First-principles data

Task: estimate the SG4 result for Hf2TiCoV4Ge4 (Amm2) (at 10 GPa).
Answer: near-Fermi-level density of states (DOS, window half-width ≈ 0.4 eV) 0.718 states/eV per atom

Q: What does HSE give for ZrTa2Rh9 (P-3m1) (+2% uniaxial strain along [11-20])?
A: The near-Fermi-level density of states (DOS, window half-width ≈ 0.4 eV) is 0.417 states/eV per atom, the strain-induced change in total energy is 7.086 meV/atom and the uniaxial stress (tension positive) is 7.716 GPa.

Task: estimate the optB88-vdW result for Sc4Ti2MgZnN2 (I4/mmm).
Answer: near-Fermi-level density of states (DOS, window half-width ≈ 0.4 eV) 0.727 states/eV per atom

Q: What does BEEF-vdW give for HfZrTaCu (I4/mmm)?
A: The near-Fermi-level density of states (DOS, window half-width ≈ 0.4 eV) is 0.940 states/eV per atom.

Q: What does r2SCAN+rVV10 give for orthorhombic Hf$_{3}$Ni$_{6}$Zn$_{2}$Ga (Immm, no. 71)?
A: The near-Fermi-level density of states (DOS, window half-width ≈ 0.4 eV) is 0.633 states/eV per atom.

Q: What does LDA give for tetragonal Mg$_{8}$Cu$_{2}$AlZn (P422, no. 89) (+1% uniaxial strain along [001], other dimensions held)?
A: The near-Fermi-level density of states (DOS, window half-width ≈ 0.4 eV) is 0.368 states/eV per atom.

Task: estimate the r²SCAN result for Cu2Pb3GeAs6 (P1).
Answer: near-Fermi-level density of states (DOS, window half-width ≈ 0.4 eV) 0.210 states/eV per atom, highest Γ-point phonon frequency of the simulation cell 238.0 cm⁻¹ and enthalpy of mixing ΔH$_{mix}$ from the Cc end members CuGe$_{2}$As$_{3}$ and CuPb$_{2}$As$_{3}$ 12.72 meV/atom

Task: estimate the HSE result for orthorhombic Sr$_{2}$MgCdAl$_{8}$ (Immm, no. 71).
Answer: near-Fermi-level density of states (DOS, window half-width ≈ 0.4 eV) 0.399 states/eV per atom

Q: What does rev-vdW-DF2 give for trigonal PtSeS (P3m1, no. 156)?
A: The near-Fermi-level density of states (DOS, window half-width ≈ 0.4 eV) is 0.199 states/eV per atom and the enthalpy of mixing ΔH$_{mix}$ from the P-3m1 end members PtS$_{2}$ and PtSe$_{2}$ is 12.58 meV/atom.

Task: estimate the BEEF-vdW result for hexagonal Ti$_{5}$MoN$_{6}$ (P-62m, no. 189).
Answer: near-Fermi-level density of states (DOS, window half-width ≈ 0.4 eV) 0.468 states/eV per atom, DOS spin polarization near E$_{F}$ 9.13 % and maximum spin magnetic moment on a single atom 0.615 μB

Q: What does HSE give for monoclinic Y$_{6}$P$_{3}$TeS$_{2}$ (C2/m, no. 12) (+2.25% shear strain between [100] and [010])?
A: The near-Fermi-level density of states (DOS, window half-width ≈ 0.4 eV) is 0.288 states/eV per atom, the strain-induced change in total energy is 2.188 meV/atom and the tangential stress is 1.344 GPa.

Task: estimate the r2SCAN+rVV10 result for Ge4As7N (R3).
Answer: near-Fermi-level density of states (DOS, window half-width ≈ 0.4 eV) 0.331 states/eV per atom

Task: estimate the HSE result for tetragonal IrAgSn$_{4}$ (P4/mmm, no. 123).
Answer: near-Fermi-level density of states (DOS, window half-width ≈ 0.4 eV) 0.370 states/eV per atom and highest Γ-point phonon frequency of the simulation cell 166.7 cm⁻¹

Q: What does r²SCAN give for Ta3TiV2Cu2 (Pmm2)?
A: The near-Fermi-level density of states (DOS, window half-width ≈ 0.4 eV) is 0.938 states/eV per atom, the DOS spin polarization near E$_{F}$ is 12.65 %, the highest Γ-point phonon frequency of the simulation cell is 343.1 cm⁻¹, the maximum spin magnetic moment on a single atom is 0.726 μB and the enthalpy of mixing ΔH$_{mix}$ from the P42/mmc end members Ti$_{2}$VCu and Ta$_{2}$VCu is -14.25 meV/atom.

Q: What does vdW-DF-cx give for BaCdAu2Ag (F222)?
A: The near-Fermi-level density of states (DOS, window half-width ≈ 0.4 eV) is 0.405 states/eV per atom.

Q: What does GGA-PBEsol give for GaAl6Sb3As4 (C2/m)?
A: The near-Fermi-level density of states (DOS, window half-width ≈ 0.4 eV) is 0.360 states/eV per atom, the shear modulus (VRH average) is 28.09 GPa, the polycrystalline Young's modulus (Hill) is 74.80 GPa, the Poisson's ratio (Voigt–Reuss–Hill average) is 0.331, the speed of sound (longitudinal, polycrystalline) is 4.608 km/s and the polycrystalline transverse sound velocity is 2.314 km/s.

Task: estimate the r²SCAN result for orthorhombic Rh$_{6}$As$_{3}$P (Fmm2, no. 42).
Answer: near-Fermi-level density of states (DOS, window half-width ≈ 0.4 eV) 0.530 states/eV per atom and highest Γ-point phonon frequency of the simulation cell 419.2 cm⁻¹

Q: What does HSE give for cubic La$_{6}$AlInC$_{2}$ (Fm-3m, no. 225)?
A: The near-Fermi-level density of states (DOS, window half-width ≈ 0.4 eV) is 0.499 states/eV per atom, the shear modulus (VRH average) is 42.93 GPa, the polycrystalline Young's modulus (Hill) is 103.8 GPa, the highest Γ-point phonon frequency of the simulation cell is 399.2 cm⁻¹, the Poisson's ratio (Voigt–Reuss–Hill average) is 0.209 and the speed of sound (longitudinal, polycrystalline) is 4.503 km/s.

Task: estimate the GGA-PBEsol result for monoclinic Al$_{6}$SbAs$_{5}$ (Cm, no. 8) (on the lattice of Ga6SbAs5).
Answer: near-Fermi-level density of states (DOS, window half-width ≈ 0.4 eV) 0.072 states/eV per atom

Task: estimate the vdW-DF2 result for tetragonal BaGaSi (P4/nmm, no. 129).
Answer: near-Fermi-level density of states (DOS, window half-width ≈ 0.4 eV) 0.445 states/eV per atom

Q: What does GGA-PBEsol give for orthorhombic Y$_{2}$Ti$_{2}$SiGe (Imma, no. 74)?
A: The near-Fermi-level density of states (DOS, window half-width ≈ 0.4 eV) is 1.076 states/eV per atom, the shear modulus (VRH average) is 49.56 GPa, the polycrystalline Young's modulus (Hill) is 126.7 GPa, the highest Γ-point phonon frequency of the simulation cell is 304.4 cm⁻¹, the enthalpy of mixing ΔH$_{mix}$ from the P4/nmm end members YTiGe and YTiSi is 0.094 meV/atom and the Poisson's ratio (Voigt–Reuss–Hill average) is 0.278.

Q: What does GGA-PBEsol give for Sc4CuAgGa6 (Fmm2)?
A: The near-Fermi-level density of states (DOS, window half-width ≈ 0.4 eV) is 0.544 states/eV per atom and the highest Γ-point phonon frequency of the simulation cell is 263.6 cm⁻¹.

Task: estimate the rev-vdW-DF2 result for Cu2VTe4 (P-42m).
Answer: near-Fermi-level density of states (DOS, window half-width ≈ 0.4 eV) 0.676 states/eV per atom and highest Γ-point phonon frequency of the simulation cell 301.0 cm⁻¹

Task: estimate the HSE result for Ga (R-3m).
Answer: near-Fermi-level density of states (DOS, window half-width ≈ 0.4 eV) 0.194 states/eV per atom

Q: What does TASK give for monoclinic TiSn$_{3}$Se$_{8}$ (P2/m, no. 10) (+3.6% uniaxial strain along [100])?
A: The near-Fermi-level density of states (DOS, window half-width ≈ 0.4 eV) is 0.174 states/eV per atom.

Task: estimate the rev-vdW-DF2 result for trigonal C$_{5}$Ge$_{4}$Si$_{3}$ (P3m1, no. 156).
Answer: near-Fermi-level density of states (DOS, window half-width ≈ 0.4 eV) 0.157 states/eV per atom

Q: What does r²SCAN give for ZrAuZn (Amm2)?
A: The near-Fermi-level density of states (DOS, window half-width ≈ 0.4 eV) is 0.580 states/eV per atom and the highest Γ-point phonon frequency of the simulation cell is 222.6 cm⁻¹.

Q: What does HSE give for rhombohedral BaCa$_{3}$Sn$_{8}$ (R32, no. 155)?
A: The near-Fermi-level density of states (DOS, window half-width ≈ 0.4 eV) is 0.201 states/eV per atom.

Q: What does optB86b-vdW give for TiAl3 (P-1)?
A: The near-Fermi-level density of states (DOS, window half-width ≈ 0.4 eV) is 0.466 states/eV per atom.

Task: estimate the r²SCAN result for W5Mo (Cmmm).
Answer: near-Fermi-level density of states (DOS, window half-width ≈ 0.4 eV) 0.456 states/eV per atom

Task: estimate the optB86b-vdW+SOC result for tetragonal VPdPt$_{2}$ (P4/mmm, no. 123).
Answer: near-Fermi-level density of states (DOS, window half-width ≈ 0.4 eV) 1.045 states/eV per atom, maximum spin magnetic moment on a single atom 1.326 μB and largest orbital moment magnitude on any atom 0.042 μB

Q: What does LDA (VWN) give for tetragonal MgInZr$_{8}$Cu$_{2}$ (I4/mmm, no. 139)?
A: The near-Fermi-level density of states (DOS, window half-width ≈ 0.4 eV) is 0.871 states/eV per atom.